Simulation summary

rev-vdW-DF2 run on Ru(0001) with no preadsorbed species, band of the C-H stretch of CH3 bonded to N (the 2nd highest in wavenumber of 5 such; 4 modes per cell) at the reacting site after the step Hf(NMe2)4 → Hf(NMe2)3* + NMe2*, 1.0 nm² surface cell (remark: such values missed their lab check in r2SCAN+rVV10; the product may have lower forms) finished: harmonic band position averaged over modes with intensities as weights = 2880 cm-1
PBE0-D3(BJ) run on gas-phase reaction Ta(vinyl)Cl4 → TaHCl4 + C2H2 (remark: not checked against measurements) finished: reaction enthalpy ΔH_r at T = 298 K = 191.5 kJ mol⁻¹, ΔrS(298 K, 1 bar) = 135 J/(mol K)
r2SCAN-D4//ωB97X-D3(BJ) run on the gas-phase dissociative ionization e⁻ + AsClBr2 → AsClBr⁺ + Br + 2 e⁻ (remark: not checked against measurements) finished: thermochemical onset at 0 K = 11.14 eV
GGA-PBEsol run on Cu (Fm-3m), Fe(Cu) (remark: this method missed its lab check) finished: ΔE_f at a hydrostatic volume change ΔV/V_0 = -1.5% = 7 meV, ΔE_f at a hydrostatic volume change ΔV/V_0 = +1.5% = -7 meV, E_f(ε) − E_f(0) for biaxial strain ε = -2% in the (111) plane = 8 meV, E_f(ε) − E_f(0) for biaxial strain ε = +2% in the (111) plane = -15 meV, strain-induced shift in formation energy, uniaxial stress along [100], ε = -1% = 0 meV, strain-induced shift in formation energy, uniaxial stress along [100], ε = +1% = -2 meV
ωB97M-V without VV10//ωB97X-D3(BJ) run on gaseous RhClBr2, name: dibromochlororhodium (remark: not checked against measurements; a ground state's spin is unsure) finished: static isotropic electronic polarizability α_iso = 14.8 Å^3
rev-vdW-DF2//r2SCAN+rVV10 run on Si0.5Ge0.5(100)-(2×1) slab with one Cl adsorbed on each atom of the surface dimers, reaction Si2H6 → SiH2(SiH3)* + H* (opening one of the surface's Si-Ge bonds), surface cell area 1.22 nm² (remark: r2SCAN+rVV10 missed its lab check on barriers; a lower path may exist; a lower, reacted state exists; one random arrangement of the alloy) finished: reaction barrier from the adsorbed state = 1.75 eV
ωB97X-D3(BJ) run on transition state of the gas-phase oxidative addition Ru(C2H5)Cp(CO) + H2 → RuH2(C2H5)Cp(CO), 2-step reaction in the singlet state, step 1 finished: internuclear distance R(H-H) of the bond that undergoes scission = 0.76 Å, MBO(H–H), bond broken by the reaction = 0.94, Ru-H distance, shorter of the reaction's new bonds = 2.75 Å, Mayer BO of the shorter Ru-H bond created by the reaction = 0.06, Ru–H distance for the longer bond formed in the reaction = 3.39 Å, MBO of the longer Ru–H bond formed by the reaction = 0.04
HSE06-D3(BJ)//r2SCAN+rVV10 run on hydrogen-terminated Si(111) surface, reaction SnCl4(g) + H* → SnCl3* + HCl(g) (exchange with a surface group; the two bonds swap partners) at a surface Si atom, cell area 1.15 nm² (remark: not checked against measurements) finished: E_ads before reaction (negative = bound) = -0.49 eV
r2SCAN+rVV10//rev-vdW-DF2 run on reaction MoF5* + SiH3* → MoF4* + SiH3F* on Si-terminated hexagonal MoSi2(10-11) (remark: this method puts whole depositions too far uphill; the surface itself rearranges) finished: reaction energy at infinite separation of the adsorbed species = 0.49 eV
ωB97M(2)//PBE0-D3(BJ) run on the gas-phase reaction PH2(nPr) → PH2 + nPr finished: DH_298 (bond dissociation enthalpy) = 300.5 kJ mol⁻¹
PBEsol on HSE06 geometries run on sapphire (Al2O3), C(O)-V(O) complex, charge -1, spin 1/2, about C1 symmetry, nucleus: Al with 5 O at 1.85 to 1.99 Å, 3.27 Å from the atom with the most spin finished: ²⁷Al nuclear quadrupole coupling constant (NQCC) = 5.85 MHz, local spin population from Voronoi analysis = 0.175 electrons
LAK ΔSCF on r2SCAN geometries run on amorphous-phase InGaZnO4, Zn atom (neighbours O at 1.93, 1.95, 1.97 and 2.11 Å; nearest metal Ga at 2.87 Å; 2.52 Å from the defect) at interstitial H (charge +1; as a hydroxyl; nearest metals Zn at 2.5 Å, Zn at 2.5 Å, In at 2.6 Å, In at 2.8 Å and In at 3.1 Å) (remark: not checked against measurements; a learned potential made the glass; includes a lasting rearrangement of the glass; without the cell's charged background, about 0.2 eV higher per unit of positive charge) finished: zinc 2p core-level binding energy minus its mean value in the film without defects = 0.05 eV